Calculated properties

HSE run on hexagonal GaN, Li-Sc pair (LiGa–ScGa), charge 0, spin 1, about Cs symmetry, nucleus: Ga with 4 N at 1.93 to 1.95 Å, 1.95 Å from the atom with the most spin, mean of 2 alike (remark: the isotropic part lacks core polarization) finished: gallium-69 hyperfine parameter along the principal axis of weakest coupling = -49.8 MHz, ⁶⁹Ga A-tensor eigenvalue of intermediate magnitude = -51.1 MHz, ⁶⁹Ga principal hyperfine coupling constant (largest in magnitude) = -51.6 MHz
HSE run on β-Ga₂O₃ (C2/m), K substituting for Ga (KGa), charge -1, spin 1/2, on the Ga site with 6 O at a mean 2.00 Å, about C1 symmetry, nucleus: Ga with 6 O at 1.95 to 2.08 Å, 2.08 Å from the atom with the most spin (remark: this charge is never the stable one; the isotropic part lacks core polarization) finished: gallium-69 hyperfine parameter along the principal axis of weakest coupling = -32.4 MHz, ⁶⁹Ga A-tensor eigenvalue of intermediate magnitude = -33.0 MHz, ⁶⁹Ga principal hyperfine coupling constant (largest in magnitude) = -33.8 MHz
HSE run on 3C-GaP, S-vacancy pair (SP–VGa), charge 0, spin 1, about C3v symmetry, nucleus: Ga with 4 P at 2.36 to 2.38 Å, 2.36 Å from the atom with the most spin, mean of 6 alike (remark: rough, as it's sensitive to the k-mesh; the isotropic part lacks core polarization) finished: gallium-69 hyperfine parameter along the principal axis of weakest coupling = -4.45 MHz, ⁶⁹Ga A-tensor eigenvalue of intermediate magnitude = -13.3 MHz, ⁶⁹Ga principal hyperfine coupling constant (largest in magnitude) = -14.7 MHz
HSE run on cubic GaAs, vanadium substituting for Ga, charge -1, spin 3/2, about C3v symmetry, nucleus: Ga with 4 As at 2.42 to 2.46 Å, 3.93 Å from the atom with the most spin, mean of 3 alike (remark: rough, as it's sensitive to the k-mesh; the isotropic part lacks core polarization) finished: gallium-69 hyperfine parameter along the principal axis of weakest coupling = 10.3 MHz, ⁶⁹Ga A-tensor eigenvalue of intermediate magnitude = 10.4 MHz, ⁶⁹Ga principal hyperfine coupling constant (largest in magnitude) = 11.3 MHz